Simulation summary

Compound	Symmetry	Case	Method	Remark	Result	experiment
germanium carbide	R-3m	-	PBE+D3(BJ)	doubtful	calculated band gap 0.90 eV	-
hawleyite (cadmium sulfide)	-	(111) plane strained biaxially by +3%, remaining dimensions unchanged	TPSS	-	mean electron effective mass 0.13 electron masses	unstrained CdS (P63mc): electron mass 0.2 m_e (0 K)
AlBGaN3	P3m1	external pressure of 7.5 GPa	PET-MAD-S 1.6 (machine-learned potential)	without LO-TO splitting	highest zone-center phonon frequency 1142 cm⁻¹	-
zirconium germanate	I-4m2	-	DFT-HSE06	-	calculated smallest direct gap 5.151 eV	-